First-principles data

| crystal | case | theory | remark | E_ads (negative for stable adsorption) [eV] |
|---|---|---|---|---|
| MeOH adsorbed on bare α-quartz SiO2(0001), closed by siloxane bridges | coverage 0.70 per nm², intact | rev-vdW-DF2//r2SCAN+rVV10 | not checked against measurements | -0.24 |